Crystal, Symmetry, Case, Functional, Remark, Largest spin moment on one atom [μB]
Mg15ReC24, "Cm, monoclinic", -, r2SCAN, -, 0.365
RbSbF3Br, "P-1, triclinic", "Ge_Sb, site fraction 1/6", PBEsol, doubtful: the result may have an error that comes from the set-up or the analysis, 0.171
TiTa2Se4, C2/m, "(110) surface, 13.1 Å film", HSE06, -, 1.413
beta-Si3N4, -, "Nb_Si, 16.7% Nb-doped", r2SCAN+rVV10, "doubtful: differences from other cells or methods may come from unequal k-meshes, smearings or other settings", 0.101
CrGaB2O6, "R-3, rhombohedral", -, mBEEF, -, 2.941
PaCl4(110) slab, "I41/amd, tetragonal", 8.8 Å slab, HSE06, -, 0.934
perovskite KVF3, -, -, TM, not the ground state, 2.659
CrMoCN(11-20) slab, "P-3m1, trigonal", 6.9 Å slab, r2SCAN, "doubtful: differences from other cells or methods may come from unequal k-meshes, smearings or other settings", 1.986